Calculated properties

r2SCAN gives Ca2Br3Cl (Pm) (+2.4% uniaxial strain along [001]) a volume per atom of 31.9 Å³/atom.